r²SCAN gives Ba3Pd6Al2 (space group Im-3m) an enthalpy of formation of -0.61 eV atom⁻¹.
r²SCAN+U predicts that CaAgNiF6 (space group #15) has an enthalpy of formation of -2.55 eV atom⁻¹.